DFT results

We ran r²SCAN ΔSCF on r²SCAN+rVV10 geometries on a surface Ti atom (bonded to 8 Si, and to O of the adsorbate; 0.1 Å above the adsorbate-free surface's top heavy atom; one of 2 alike) beside intact adsorbed Ti(OiPr)4 on TiSi2(001) (Strukturbericht C54, clean surface) (coverage 0.64 per nm²) (remark: its lab check passed, but had no case like this; the thin slab distorts; the surface is metastable, as it has a lower form) and found that its XPS chemical shift of Ti 2p3/2 from the substrate component is 0.90 eV, its initial-state contribution to the substrate-referenced titanium 2p3/2 binding-energy shift is 1.18 eV and its final-state component of the Ti 2p3/2 CLS (referenced to the substrate line) is -0.28 eV.
We ran HSE06 ΔSCF on r²SCAN+rVV10 geometries on a surface Ti atom (bonded to 6 O; 1.5 Å below the adsorbate-free surface's top heavy atom; Ti-O 1.81 to 2.16 Å) beside intact adsorbed ZrCl4 on hydroxylated anatase TiO2(001), with 4.7 terminal OH per nm² (coverage 0.78 per nm²) (remark: its lab check passed, but had no case like this; the real surface's full reconstruction is left out; less sure, as electrons probably drifted into a level that the hole pulls down; less sure for a transition metal in a compound) and found that its XPS chemical shift of Ti 2p3/2 from the substrate component is -0.32 eV.
When a Ti atom (in C6H18N3Ti; bonded to 3 N, and to Ge of the surface) of the adsorbed product of the step Ti(NMe2)4 → Ti(NMe2)3* + NMe2* on bare Ge(100) slab with p(2×2) dimer buckling (coverage 0.78 per nm²) is calculated with r²SCAN ΔSCF on r²SCAN+rVV10 geometries (remark: not checked against measurements; the product may have lower forms; less sure, as electrons probably drifted into a level that the hole pulls down; less sure for a transition metal in a compound), the core-level Ti 2p3/2 binding-energy shift (relative to Ti bonded to 4 N in gaseous Ti(NMe2)4) is -0.14 eV and the final-state (screening) part of the Ti 2p3/2 shift (relative to Ti bonded to 4 N in gaseous Ti(NMe2)4) is -2.28 eV.
When a surface Ti atom (bonded to 5 N, and to F of the adsorbate; 0.1 Å above the adsorbate-free surface's top heavy atom) beside reacted CF (split into C (on N and Ti) and F (on Ti)) on TiN(100) (clean surface) (coverage 0.86 per nm²) is calculated with PBEsol ΔSCF on r²SCAN+rVV10 geometries (remark: its lab check passed, but had no case like this; other products may be lower), the XPS chemical shift of Ti 2p3/2 from the substrate component is 0.77 eV.